{"compound": "LaS3V", "space_group": "Pnma", "method": "DFT-r2SCAN", "elastic constant (C44) [GPa]": 55.2, "elastic constant (C55) [GPa]": 52.3, "elastic constant (C66) [GPa]": 64.2}
{"compound": "LaPdRhSn2", "space_group": "P2_1/m", "method": "DFT-r2SCAN", "elastic constant (C44) [GPa]": 13.2, "elastic constant (C55) [GPa]": 24.5, "elastic constant (C66) [GPa]": 10.0, "elastic constant (C15) [GPa]": 9.1, "elastic constant (C25) [GPa]": -6.7, "elastic constant (C35) [GPa]": -4.4}
{"compound": "CH10AlFN2O6P2", "space_group": "Cmcm", "method": "r²SCAN+rVV10", "elastic constant (C11) [GPa]": 105, "elastic constant (C12) [GPa]": 35.6, "elastic constant (C13) [GPa]": 38.0, "elastic constant (C22) [GPa]": 30.1, "elastic constant (C23) [GPa]": 17.6, "elastic constant (C33) [GPa]": 114}
{"compound": "ScNi4In", "space_group": "F-43m", "method": "DFT-r2SCAN", "elastic constant (C11) [GPa]": 238, "elastic constant (C12) [GPa]": 127, "elastic constant (C44) [GPa]": 83.2}
{"compound": "CoIr2", "space_group": "C2/m", "method": "DFT-r2SCAN", "elastic constant (C11) [GPa]": 518, "elastic constant (C12) [GPa]": 189, "elastic constant (C13) [GPa]": 227, "elastic constant (C22) [GPa]": 565, "elastic constant (C23) [GPa]": 190, "elastic constant (C33) [GPa]": 464}
{"compound": "CdGeS4Sr", "space_group": "Ama2", "method": "r²SCAN+rVV10", "elastic constant (C44) [GPa]": 26.9, "elastic constant (C55) [GPa]": 19.4, "elastic constant (C66) [GPa]": 16.8}
{"compound": "Ba7OSb4", "space_group": "C2/m", "method": "r²SCAN+rVV10", "elastic constant (C44) [GPa]": 19.9, "elastic constant (C55) [GPa]": 11.0, "elastic constant (C66) [GPa]": 10.3, "elastic constant (C15) [GPa]": 6.3, "elastic constant (C25) [GPa]": 0.1, "elastic constant (C35) [GPa]": 1.8}
{"compound": "BaIn6La5", "space_group": "P2/m", "method": "DFT-r2SCAN", "elastic constant (C11) [GPa]": 82.2, "elastic constant (C12) [GPa]": 38.5, "elastic constant (C13) [GPa]": 21.4, "elastic constant (C22) [GPa]": 48.5, "elastic constant (C23) [GPa]": 26.7, "elastic constant (C33) [GPa]": 69.6}
{"compound": "MoPd4Pt5", "space_group": "P4/mmm", "method": "DFT-r2SCAN", "elastic constant (C11) [GPa]": 376, "elastic constant (C12) [GPa]": 139, "elastic constant (C13) [GPa]": 198, "elastic constant (C33) [GPa]": 303, "elastic constant (C44) [GPa]": 83.0, "elastic constant (C66) [GPa]": 51.7}
{"compound": "C5H11NNiO7S", "space_group": "P2_1", "method": "r²SCAN+rVV10", "elastic constant (C46) [GPa]": -2.2}
{"compound": "Bi2CNSc4", "space_group": "P-3m1", "method": "DFT-r2SCAN", "elastic constant (C11) [GPa]": 194, "elastic constant (C12) [GPa]": 77.3, "elastic constant (C13) [GPa]": 49.1, "elastic constant (C33) [GPa]": 176, "elastic constant (C44) [GPa]": 41.5, "elastic constant (C14) [GPa]": -1.2}
{"compound": "C13H12ClNO2", "space_group": "P-1", "method": "r²SCAN+rVV10", "elastic constant (C44) [GPa]": 4.0, "elastic constant (C55) [GPa]": 6.8, "elastic constant (C66) [GPa]": 5.9, "elastic constant (C14) [GPa]": -0.2, "elastic constant (C15) [GPa]": -3.0, "elastic constant (C16) [GPa]": 2.7}
{"compound": "scheelite-type LuO4V", "method": "DFT-r2SCAN", "elastic constant (C16) [GPa]": 29.7}
{"compound": "C12H8MnN6O5", "space_group": "P-1", "method": "r²SCAN+rVV10", "elastic constant (C45) [GPa]": -0.2, "elastic constant (C46) [GPa]": 1.4, "elastic constant (C56) [GPa]": 4.7}
{"compound": "Ca3O10SeTe2", "space_group": "P2_1", "method": "DFT-r2SCAN", "elastic constant (C44) [GPa]": 30.8, "elastic constant (C55) [GPa]": 23.5, "elastic constant (C66) [GPa]": 5.4, "elastic constant (C15) [GPa]": -8.6, "elastic constant (C25) [GPa]": -4.6, "elastic constant (C35) [GPa]": -2.8}
{"compound": "NbRh2", "space_group": "Cmmm", "method": "DFT-r2SCAN", "elastic constant (C44) [GPa]": 71.5, "elastic constant (C55) [GPa]": 144, "elastic constant (C66) [GPa]": 160}
{"compound": "OSiTi3", "space_group": "Cmcm", "method": "DFT-r2SCAN", "elastic constant (C44) [GPa]": 122, "elastic constant (C55) [GPa]": 130, "elastic constant (C66) [GPa]": 149}
{"compound": "Ir7Zn", "space_group": "Fm-3m", "method": "DFT-r2SCAN", "elastic constant (C11) [GPa]": 511, "elastic constant (C12) [GPa]": 253, "elastic constant (C44) [GPa]": 222}
{"compound": "alpha-Li4O8P2Zn", "method": "DFT-r2SCAN", "elastic constant (C46) [GPa]": -4.4}
{"compound": "Ca2MgPdSr", "space_group": "P4/mmm", "method": "DFT-r2SCAN", "elastic constant (C11) [GPa]": 57.6, "elastic constant (C12) [GPa]": 13.0, "elastic constant (C13) [GPa]": 16.7, "elastic constant (C33) [GPa]": 54.2, "elastic constant (C44) [GPa]": 13.5, "elastic constant (C66) [GPa]": 11.1}
{"compound": "C16H12N2O8Zn", "space_group": "Fdd2", "method": "r²SCAN+rVV10", "elastic constant (C44) [GPa]": 15.7, "elastic constant (C55) [GPa]": 1.2, "elastic constant (C66) [GPa]": 4.4}
{"compound": "Co2Ge3Sc3", "space_group": "Cmcm", "method": "DFT-r2SCAN", "elastic constant (C44) [GPa]": 75.3, "elastic constant (C55) [GPa]": 67.8, "elastic constant (C66) [GPa]": 78.5}
{"compound": "Sc3TiRu4", "space_group": "P4/mmm", "method": "DFT-r2SCAN", "elastic constant (C11) [GPa]": 311, "elastic constant (C12) [GPa]": 98.4, "elastic constant (C13) [GPa]": 100, "elastic constant (C33) [GPa]": 295, "elastic constant (C44) [GPa]": 54.8, "elastic constant (C66) [GPa]": 57.8}
{"compound": "SrCaMgAs2", "space_group": "Cmc21", "method": "r²SCAN+rVV10", "elastic constant (C11) [GPa]": 111, "elastic constant (C12) [GPa]": 35.5, "elastic constant (C13) [GPa]": 26.7, "elastic constant (C22) [GPa]": 87.9, "elastic constant (C23) [GPa]": 30.6, "elastic constant (C33) [GPa]": 50.6}